Computed values

SnPbGe2Te6 (P312, no. 149) was studied in r²SCAN+rVV10, where its volume per atom equals 33.4 Å3/atom.
Within WC, ordered Si0.5Ge0.5 (P4322, no. 95) (+2.4% uniaxial strain along [001]) is found to have a volume per atom of 22.0 Å3/atom.